* regular Si-O bond near the interface of SiO2 on Si0.75Ge0.25(001) strained to Si, 0.8 Å into the amorphous SiO2 from interface 1, total charge 0, reaction: Si-O + H2O → Si-OH + H-O: r2SCAN+rVV10 (remark: one path at one site in one model; the bonds that change differ from those named; not checked against measurements) ΔE_IS vs. neutral site + H2O(g) -0.41 eV, transition-state energy relative to the isolated neutral site and gas-phase H2O 1.67 eV, ΔE_FS vs. neutral site + H2O(g) 1.14 eV